At the one-shot HSE06 on r2SCAN+rVV10 orbitals and geometries level, an isolated slab with 6 metal-atom layers built from bulk P21/c HfO2 in the (001) orientation (2×1 cell, bare, doped with 2 Y for Hf and 1 O vacancy per 53 Å² cell, dopants in the outermost cation layer) (remark: the same calculation in r2SCAN+rVV10 missed its lab check; the doped film is only metastable with the dopants in the middle) shows an E_seg (vs. film center, negative = favorable) of -0.945 eV per Y.
At the DFT-PBEsol level, Ni solute at the Σ5(310)[001] STGB in fcc Ag (solute concentration at the boundary of 1 atom/1.07 nm²) (remark: the same calculation in r2SCAN missed its lab check) shows a solute binding energy at the most stable site relative to a substitutional site in bulk Ag, negative if bound of -0.28 eV.
According to DFT (r2SCAN), an O atom (bonded to 1 In, 1 Ga and 2 Zn; 3.59 Å from the defect) at an O vacancy (charge +2; the missing O was bonded to 2 In and 2 Zn; nearest metals Zn at 1.9 Å, Zn at 2.3 Å, In at 2.3 Å, In at 3.0 Å and Zn at 3.3 Å) in amorphous InGaZnO4 of low density (4.75 g/cm³) (remark: such values missed their lab check; a learned potential made the glass; the structure isn't a minimum in HSE06; includes a lasting rearrangement of the glass) has a ¹⁷O quadrupolar coupling constant C_Q of 4.10 MHz and a ηQ of 0.76.
At the DFT (r2SCAN) level, decohesion between adjacent (100) planes in zirconium nitride (Fm-3m) (cleaved between atomic layers 2.29 Å apart, each surface terminated by both Zr and N) shows a rigid decohesion energy at an opening of 1.4 Å of 2.845 J m⁻², a rigid decohesion energy at an opening of 1.9 Å of 3.103 J m⁻², a rigid decohesion energy at an opening of 2.6 Å of 3.273 J m⁻², a rigid decohesion energy at an opening of 3.6 Å of 3.422 J m⁻² and a rigid separation energy in the large-separation limit of 3.613 J m⁻².
According to transition-state theory on r2SCAN+rVV10, the reaction BuPO3H2 → O2P(OH)Bu* + H* (by O-H scission, opening one of the surface's Si-Si bonds; BuPO3H2 = butylphosphonic acid) on Si(100)-(2×1):H with one H per dimer atom (1.18 nm² periodic slab, gas held at 10 Pa) (remark: this method missed its lab check on sticking probabilities; a lower path may exist; with estimated vibrations) has a log10(ν / s⁻¹) of the reaction out of the adsorbed state at 250 °C of 11.9 and a log10 of the rate constant from the adsorbed state in s⁻¹ at 250 °C of 2.0.
According to r2SCAN+rVV10//rev-vdW-DF2, the Ir(CH2CHCH2)(CO)3 + O → Ir(CH2CHCH2)(CO)2 + CO2 reaction with all species adsorbed on Ir(111) (remark: this method puts whole depositions too far uphill; a bond is so stretched that an adsorbate may be little more than its pieces; a ligand is bound by another atom than usual) has a ΔE_rxn (species adsorbed separately) of 0.18 eV.
According to r2SCAN+rVV10, a slab model of the orthorhombic Pca21 Hf0.5Zr0.5O2 (100) surface (free-standing, 6 cation layers) ([001] polar axis, layer-by-layer Hf/Zr ordering, peroxide-type O adsorption on both faces (1 added O per face per 26 Å²)) (remark: not checked against measurements; the k-mesh can miss a band edge) has an electron affinity χ of the positively poled surface, referenced to the bulk conduction band minimum of 3.16 eV and an electron affinity (EA) based on the bulk conduction band edge, on the face with negative polarisation charge of 3.34 eV.
At the a collision-limit estimate on CCSD(T)//PBE0-D3(BJ) level, the gas-phase reaction PH → P + H (remark: not checked against measurements) shows a log10 of an upper bound on the high-pressure rate constant in s⁻¹ at 200 °C of -17.3, a log10 of an upper bound on the high-pressure rate constant in s⁻¹ at 300 °C of -11.7 and a log10 of an upper bound on the high-pressure rate constant in s⁻¹ at 400 °C of -7.7.
At the r2SCAN-D4//ωB97X-D3(BJ) level, the gas-phase dissociative electron attachment e⁻ + BrCN → CN⁻ + Br (parent molecule: cyanogen bromide) (remark: not checked against measurements) shows a thermodynamic threshold (T = 0 K) of 0.05 eV.
At the DFT-PBEsol level, zirconium-doped HfO2, orthorhombic, space group Pbcn (No. 60), 25% cation-site doping (fully relaxed, single Hf24Zr8O64 SQS) (remark: not checked against measurements) shows a ΔE relative to the polar Pca2_1 phase of 74.3 meV per formula unit.
At the r2SCAN+rVV10 level, the reaction MoO2Cl2 → MoOCl2* + O* at a full inhibitor layer of butanethiol (bound by BuSH → C4H9S* + ½ H2; 6.1 per nm²) on clean Co(0001) surface (in-plane cell area 1.47 nm²) (remark: not checked against measurements; the inhibitors move aside, over an unknown barrier; the top may be a constrained point on the way into the layer) shows an ETS relative to the separated reactants of 1.85 eV and a ΔETS, inhibited minus uninhibited surface, each at its best site of 3.85 eV.
At the RPBE//r2SCAN+rVV10 level, the etch step (*Ge)2(*GeH)GeH + H2O(g) → (*Ge)2(*GeH)Ge(OH) + H2(g) (H2O replacing H) on H-terminated Ge(100)-(2×1) (one H per dimer atom) (A_cell = 1.28 nm²) (remark: not checked against measurements) shows an adsorption energy of the pre-reaction complex (negative if exothermic) of 0.08 eV, a reaction energy ΔEr (free reactants → free products) of 0.10 eV, a reaction energy ΔEr (free reactants to adsorbed products, desorption excluded) of 0.13 eV and a desorption energy E_des of the volatile product of -0.03 eV.
At the HSE06 on r2SCAN geometries level, an O atom (bonded to 2 In and 1 Zn; 3.61 Å from the defect) at interstitial H (charge -1; as a hydroxyl; nearest metals Zn at 2.3 Å, Zn at 2.4 Å, In at 2.5 Å, Ga at 2.6 Å and Ga at 2.8 Å) in amorphous In-Ga-Zn-O (In:Ga:Zn = 1:1:2) (remark: such values missed their lab check; a learned potential made the glass; it may ionize in a larger cell; metals trap two of the electrons, and in HSE06 such forms are almost never as stable as charge +1) shows a ¹⁷O quadrupolar coupling constant C_Q of 5.16 MHz.
At the harmonic transition-state theory on RPBE//rev-vdW-DF2 level, the reaction SiOH* → OH* + Si* on Si-terminated tetragonal MoSi2(112) (remark: the surface itself rearranges) shows a log10(k1/s⁻¹), forward step, T = 200 °C of 5.5, a log10(k1/s⁻¹), forward step, T = 300 °C of 6.7 and a log10(k1/s⁻¹), forward step, T = 400 °C of 7.6.
According to PBEsol on r2SCAN+rVV10 geometries, substitutional Li on the Al site at the 180° domain wall lying in the (10-10) plane of wurtzite AlN (zigzag-type IDB*, defect charge state -2, defect coverage of one per 93 Å² of wall, planar wall displacement) (remark: not checked against measurements; the path didn't fully converge; uncorrected for its images' field, which can attract the wall) has a barrier to the wall stepping through the defect in the more favourable direction of 2.173 eV, a harder-direction activation barrier for a domain-wall step across the defect of 2.607 eV, a largest overall uphill energy for the domain wall to get past the defect, easier of the two directions of 3.140 eV and a ΔE_barrier for the DW to pass the defect, overall, harder direction of 3.202 eV.
According to PBE0-D3(BJ)//ωB97X-D3(BJ), the gas-phase bond fission of SbClBr2 yielding SbBr2 + Cl (remark: not checked against measurements) has a BDE at 0 K of 3.29 eV.
At the rev-vdW-DF2 level, pyridine adsorbed on bare cubic TaN(100), distorted (adsorbed as the whole molecule, 0.65 per square nanometre) (remark: the same calculation in r2SCAN+rVV10 missed its lab check; the thin slab distorts; the surface is metastable, as it has a lower form) shows an adsorption energy E_ads (negative = exothermic) of -2.25 eV.
According to DFT (r2SCAN), interfacial Mn in the Rh(111)/Ti-TiN(111) coincidence interface (Ti-terminated TiN) (most compressed Rh site substituted (one solute per 1.00 nm²), 16:13 commensurate cells, misorientation 13.9°, TiN strains -0.4% and -0.4%) (remark: not checked against measurements; an idealized interface, with no sites tried inside the TiN) has an E_seg vs. substitutional solute in bulk Rh (E_seg < 0: segregation favored) of 0.04 eV.
At the HSE06 ΔSCF on r2SCAN+rVV10 geometries level, a C atom (bonded to O and 2 C, and to O of the surface) of intact adsorbed acetone on HfO2(-111) (monoclinic, hydroxylated, 2.3 terminal OH nm⁻² + 2.3 bridging OH nm⁻²) (surface coverage 0.76 nm⁻²) (remark: its lab check passed, but had no case like this; a bond of the surface opens) shows a C 1s binding energy (referenced to the vacuum level of the adsorbate-free surface, calibrated to one measured line) of 293.35 eV.
At the optB88-vdW//rev-vdW-DF2 level, the reaction Ru(cymene)(tmm)* → Ru(CH2C(CH)CH2)(cymene)* + H* on Ru(0001) precovered with 10.1 H per nm² (1.59 nm² cell, cymene: p-cymene, tmm: trimethylenemethane) (remark: the same calculation in rev-vdW-DF2 missed its lab check on clean surfaces' barriers; the search may have missed a lower arrangement of the layer; the clean surface's value is doubtful) shows a coverage-induced shift of the transition-state energy from its clean-surface value, both relative to the gas phase of 0.17 eV.
At the r2SCAN+rVV10 level, wz-GaN:Ca,Zr with 8.33% Ca and 8.33% Zr as percentages of all cation sites ((0001)-oriented film at -2% biaxial strain, single Ga40Ca4Zr4N48 special quasirandom structure) shows a mean basal-plane Born effective charge of N (⊥ c) of -2.71 e and a mean c-axis Born effective charge of N of -2.88 e.
According to ωB97X-D3(BJ), the reaction NbF5(g) + Si2Cl6(g) → Nb(SiCl3)F4(g) + SiCl3F(g) has a change in entropy from reactants to products at 298 K and 1 bar of 16.0 J/(mol K) and a ΔZPE of reaction of 0.9 kJ/mol.
According to LAK on r2SCAN geometries, an O atom (bonded to 3 In; 2.75 Å from the defect) at interstitial H (charge +1; as a hydroxyl; nearest metals In at 2.4 Å, In at 2.5 Å, In at 2.6 Å, In at 2.8 Å and In at 3.3 Å) in amorphous In-Zn-O with In:Zn = 5:1 (remark: such values missed their lab check; a learned potential made the glass) has a ¹⁷O quadrupolar coupling constant C_Q of 4.92 MHz.
At the r2SCAN+rVV10 level, trimethoxy(propyl)silane adsorbed on TiN(100) (clean surface) (in-plane cell area 1.16 nm²) (remark: crowded by its periodic images) shows a supercell dipole moment change due to adsorption, positive when the positive end points to the vacuum of 0.28 e Å, an adsorbate-induced work function shift of -0.46 eV, a ΔZPE for adsorption of 0.07 eV and an entropy of adsorption in the harmonic approximation at 250 °C and 1 bar of -277 J/(mol K).
At the PBEsol on rescaled r2SCAN geometries level, a freestanding nanowire (growth direction [110], diameter 0.8 nm) of AlIr (Pm-3m) (16-atom Al8Ir8 repeat unit) shows a density of states at the Fermi level of 0.317 states/(eV atom).
At the TASK on r2SCAN+rVV10 geometries level, a shorted FeCAP made of (001)-oriented Pca21 Hf0.5Zr0.5O2 and W(110) electrodes (thickness 8 cation layers, ordered alloy, in-plane biaxial strain -2%, bcc-W strained to the film's lattice, single domain, abrupt interfaces, cubic fluorite as the polarization reference) (remark: the same calculation in r2SCAN+rVV10 missed its lab check; includes any change in the interface's bonding) shows a change in the interfacial barrier EC − EF on ferroelectric switching (P away from minus toward the electrode) of -0.27 eV.
At the PBEsol ΔSCF on r2SCAN+rVV10 geometries level, a surface Ru atom (bonded to 6 Al and 4 Ru, and to S and O of the adsorbate; 0.1 Å above the adsorbate-free surface's top heavy atom) beside reacted SOCl2 (split into OS (on Al and Ru) and 2 × Cl (on Al and Ru)) on bare RuAl(110) (coverage 1.00 per nm²) (remark: its lab check passed, but had no case like this; other products may be lower) shows a XPS chemical shift of Ru 3d5/2 from the substrate component of 0.36 eV.
According to B3LYP-D4/C-PCM with no outer waters, aqueous [Ni(C2H4O7P2)(H2O)4]²⁻ (octahedral, triplet, ligand bound by 2 phosphoryl O, protonated at alcohol O; ligand, in any protonation state: 1-hydroxyethane-1,1-diphosphonate) has a length of the O–H bond to the most positive H atom of 0.971 Å, a zero-point vibrational energy of 483.8 kJ/mol and a Ni coordination number of 6.
At the B2GP-PLYP-D3(BJ)//ωB97X-D3(BJ) level, the gas-phase dissociative electron attachment e⁻ + SnMeF3 → SnF3⁻ + CH3 (remark: not checked against measurements) shows a thermodynamic threshold (T = 0 K) of -1.17 eV.
At the ωB97M-V without VV10//ωB97X-D3(BJ) level, gaseous FeO (name: iron monoxide) shows a μ_tot of 5.71 D.
At the DFT (r2SCAN) level, a Zn atom (bonded to 4 O; 2.49 Å from the defect) at interstitial H (charge +1; as a hydroxyl; nearest metals Zn at 2.3 Å, Zn at 2.3 Å, Zn at 2.5 Å, Zn at 2.5 Å and In at 2.6 Å) in amorphous In-Zn-O with In:Zn = 1:3 (remark: not checked against measurements; a learned potential made the glass; without the cell's charged background, about 0.2 eV higher per unit of positive charge; with the core hole its sign may differ) shows an initial-state Zn 1s core-level binding energy shift relative to the Zn average in the defect-free film of -0.12 eV and a defect-induced initial-state shift in the Zn 1s binding energy of the same atom of 0.10 eV.
According to DFT-PBEsol, Y3Ni6Al2 (Im-3m) (r2SCAN structure) has a Sharvin conductance per unit area through the (001) plane of 0.285 ×10¹⁵ S/m², a Sharvin conductance per unit area through the (110) plane of 0.289 ×10¹⁵ S/m² and a Sharvin conductance per unit area through the (111) plane of 0.294 ×10¹⁵ S/m².